DFT results

r²SCAN predicts that Sc7Pd39BeAlSn8 (Imm2) has an energy of formation of -0.68 eV per atom.

r²SCAN gives Sr3In (Pnma) (remark: the magnetic order is undecided) a largest atomic moment of 0.08 μB, a magnetisation of 0.06 T and a size of the spin polarisation at Fermi level of 83 %.

the study of doping limits (r²SCAN, against HSE06's band edges) predicts that orthorhombic CdIn₂GeN₄ (#31) has a p-type doping limit above the valence-band top of 2.20 eV and a n-type doping limit below the conduction-band bottom of -1.68 eV.

r²SCAN+rVV10 gives orthorhombic Hf₁₀PdZn₃Pb₂ (#38) a net moment of 0.00 μB per atom.

r²SCAN+rVV10 predicts that monoclinic Ba₄Be₃SiO₆N₂ (#5) has a net moment of 0.00 μB per atom.

r²SCAN predicts that Mn4InAl5 (P4/nmm) has a volume of 15.8 Å³ per atom.

r²SCAN+rVV10 predicts that Mg2ScSbN4 (P2/c) has a volume of 10.8 Å³ per atom.

r²SCAN+rVV10 gives rhombohedral Zn₁₅SiSe₆S₁₀ (#160) a shear modulus of 18 GPa and a Young's modulus of 50 GPa.

Experiment gives V2O5 (α, Pmmn) a density of 3.4 g/cm³. r²SCAN+U predicts that tetragonal V₂O₅ (#135) has a density of 2.94 g/cm³ and an energy above competing phases of 22 meV/atom.

the study of a defect (r²SCAN, against HSE06's band edges) predicts that H at an interstitial site in monoclinic Mg₁₃TeS₁₂ (#12) has a defect's formation energy in mid-gap, under the growth that favours it of 2.16 eV.

r²SCAN predicts that orthorhombic Mn₃FeRh₄PdHg₃ (#25) has a density of 11.36 g/cm³, an energy above competing phases of 46 meV/atom, a cohesive energy of 3.73 eV/atom and a states at Fermi level of 0.58 per eV per atom.

HSE predicts that Sr3Gd(BO3)3 (R-3) has a calculated least direct gap of 5.96 eV, a density of 4.60 g/cm³ and an energy above competing phases of 16 meV/atom.